compound & symmetry & case & theory & result & lab value \\
\hline
Li$_{2}$CuIn & #216 & - & MACE-MPA-0 (machine-learned potential) & lowest ω$_{opt}$(Γ) (< 0 if imaginary) 122.8 cm^-1 & - \\
CaF$_{2}$ & #194 & P = 12 GPa & PBEsol+D3 & calculated smallest valence-to-conduction band gap at the same k-point 6.445 eV & CaF2 (fluorite, Fm-3m) at ambient pressure: smallest direct gap 11.7 eV (single crystal, Γ15-Γ1 interband transition, above exciton peak, reflection spectra) \\
Mn$_{3}$S$_{2}$Te & #186 & constrained to the Mg$_{3}$S$_{2}$Te lattice & r²SCAN & total magnetic moment per atom 2.50 μB/atom & - \\
Ga$_{4}$Al$_{3}$NSb$_{6}$ & #160 & - & r²SCAN & density 4.952 g cm⁻³; average nearest-neighbor distance 2.507 Å; unit-cell edge length a 4.212 Å; cell parameter along the c axis 72.30 Å; average nearest-neighbor distance at the 4-coordinate Sb site 2.628 Å & - \\
InGa6P4Sb3 & Cm & +0.5% uniaxial strain along [010] & r²SCAN & volume 24.4 Å³/atom & - \\
Sr2MoCdO6 & Fm-3m & - & HSE06 & calculated smallest valence-to-conduction band gap at the same k-point 3.733 eV & - \\
Zr$_{4}$CuNi & #97 & - & EAM (force field) & C44 49.97 GPa; ν$_{H}$ 0.377; v$_{L}$ (polycrystal) 4.632 km/s; polycrystalline transverse sound velocity 2.059 km/s; Θ$_{D}$ (elastic) 264.2 K & - \\
RuCuCo$_{2}$Al$_{4}$ & #139 & - & HSE06 & E$_{f}$ -0.52 eV per atom & - \\